DFT results

We ran AM05 on YSc<sub>2</sub>InN<sub>4</sub> (I4/mmm) (remark: without LO-TO splitting) and found that its ω<sub>max</sub>(Γ) is 543 cm^-1.